{"formula": "Th2S3-type Ti2O3", "xc": "PBE", "remark": "doubtful: the gap is so narrow that the bands may be crossed or inverted", "calculated smallest direct gap [eV]": 0.202}
{"formula": "NaSbP2", "sg": "Fd-3m", "xc": "PBE", "N(E) within ~0.2 eV of E_F [states/eV per atom]": 0.959}
{"formula": "NbSnO4", "sg": "Cmmm", "xc": "r2SCAN+rVV10", "N(E) within ~0.2 eV of E_F [states/eV per atom]": 0.237}
{"formula": "Ga3Al4PAs6", "sg": "Cm", "case": "-1% isotropic strain within the (100) plane", "xc": "PBE", "longest As–X distance (X = first-shell neighbor) [Å]": 2.496, "strain component in the direction normal to (100) [%]": 0.524}